First-principles data

an isolated pair of neutral Mg and Te atoms (lowest electronic state found, relative to the separate atoms) was studied in scalar-relativistic r2SCAN (remark: not checked against measurements; the basis may hold a barely bound electron too tightly), where its interaction energy (0.4 Å apart) equals 2232.8 eV.
Within r2SCAN+rVV10//rev-vdW-DF2, HN(CH3)2 adsorbed on Ru(0001) (remark: the same calculation in rev-vdW-DF2 missed its lab check) is found to have an adsorption energy (negative if bound) of -1.61 eV and a formation energy (against CH4(g), NH3(g) and H2(g)) of 0.51 eV.
Within rev-vdW-DF2, the reaction SiCl2SiCl3* → SiCl3* + SiCl2* on Si-terminated tetragonal MoSi2(112) precovered with 3.2 CH per nm² (surface cell area 1.24 nm²) (remark: the barrier may be too high, as the path starts above the reactants' lowest state; the surface itself rearranges) is found to have a Si-Si distance in the transition state (breaking bond) of 2.87 Å, a magnitude of the transition state's imaginary frequency (rigid slab) of 62 cm-1, a net Bader charge on the adsorbate in the transition state of -0.48 e and a zero-point correction to the forward barrier of -0.03 eV.
TaN (tantalum(III) nitride) [P-6m2, #187] (WC-type, equibiaxial tensile strain in the (11-20) plane, relaxed along the plane normal) was studied in DFT (r2SCAN), where its volume change (at 0.8% biaxial strain) equals 1.2 %, its volume change (at 2% biaxial strain) equals 3.0 %, its volume change (at 4% biaxial strain) equals 6.3 %, its volume change (at 6% biaxial strain) equals 9.7 %, its volume change (at 8% biaxial strain) equals 13.1 % and its volume change (at 10% biaxial strain) equals 16.6 %.
Within r2SCAN on r2SCAN+rVV10 geometries, a C atom (bonded to O and 2 C; one of 2 alike) of intact adsorbed acetylacetone (enol) on bare (0001) surface of α-Al2O3 (surface coverage 0.73 nm⁻²) (remark: at best metastable, as a reacted form is lower) is found to have a range of the initial-state C 1s shifts over the like atoms (highest less lowest) of 0.15 eV.
Tin substituting for gallium (SnGa) in InGaZnO4 (indium gallium zinc oxide) [P2/m, #10] (Ga and Zn ordered in rows, charge +1, atom: O with 1 Ga at 1.91 Å, 1 Sn at 1.99 Å and 2 Zn at 2.01 to 2.39 Å, 2.0 Å from the defect) was studied in HSE06 ΔSCF on r2SCAN geometries (remark: such values missed their lab check), where its core-level O 1s binding-energy shift (relative to the same site in the perfect crystal) equals 0.78 eV and its core-level O 1s binding-energy shift (relative to the mean over O's sites in the perfect crystal) equals 1.05 eV.
Within LAK on r2SCAN geometries, ZnO (P63mc) with Zr on 2.08% of the Zn sites (8.8×10²⁰ cm⁻³) (periodic array of neutral dopants, at the undoped r2SCAN lattice, no spin-orbit coupling) (remark: the same calculation in HSE06 missed its lab check) is found to have an optical effective mass along c (undoped host with as many electrons in rigid bands) of 0.508 m_e and an optical effective mass perpendicular to c (undoped host with as many electrons in rigid bands) of 0.526 m_e.
interstitial O2 in a-InGaZnO with In:Ga:Zn = 1:1:2 (at a void-edge site hosting molecular O2 (S = 1) at q = 0, neither O coordinated to a metal, E_F = E_C, O2 gas reference) was studied in hybrid DFT (HSE06) (remark: a learned potential made the glass; not checked against measurements, and a related check on crystals missed; without dispersion; one site in one model; includes a lasting rearrangement of the glass), where its formation energy (charge -1) equals -0.04 eV and its formation energy (charge -2) equals -1.13 eV.
Ta segregated at the Σ5 (310)[001] symmetric tilt grain boundary in bcc Mo (solute concentration at the boundary of 1 atom/0.78 nm²) was studied in DFT (r2SCAN) (remark: only its sign was checked against measurements), where its Rice-Wang change in the work of separation per solute atom (negative if embrittling) (solute left where the cleavage finds it) equals 0.12 eV and its change in the work of separation per area (solute left where the cleavage finds it) equals 0.02 J/m².
Within hybrid DFT (HSE06), wurtzite Ga0.75Sc0.25N doped with 12.5% B on the cation sites (σ = 0, single SQS configuration, Ga30Sc12B6N48) (remark: not checked against measurements) is found to have a longitudinal sound speed along c at open circuit of 7.50 km/s.
The reaction Cl* + SiMe3(NMe2) → NMe2* + SiMe3Cl (SiMe3(NMe2) = (dimethylamino)trimethylsilane) on β-Si3N4(0001) surface with 6.0 Cl atoms and 6.0 NH groups per nm² (1.50 nm² supercell) was studied in r2SCAN+rVV10 (remark: the saddle covers only part of the step), where its Si-Cl distance at the transition state (a bond that the reaction forms) equals 3.35 Å, its N-Si distance at the transition state (a bond that the reaction forms) equals 2.57 Å, its Cl-Si distance at the transition state (a bond that the reaction breaks) equals 3.86 Å, its Si-N distance at the transition state (a bond that the reaction breaks) equals 1.92 Å, its lower bound on the transition state's imaginary frequency equals 50 cm-1 and its zero-point correction to the transition-state energy (relative to the separated reactants) equals 0.14 eV.
Within DFT (PBEsol), the band of the wag of SiH2 bonded to I and O (mixed with the bend of OH bonded to Si; one mode per cell) at the reacting site after the step O-H* + SiH2I2 → O-SiH2I* + HI on α-cristobalite SiO2(101) surface with 4.9 single silanol groups per nm² (cell area 1.6 nm²) (remark: such values missed their lab check in r2SCAN+rVV10; the product may have lower forms) is found to have a harmonic wavenumber of 826 cm-1.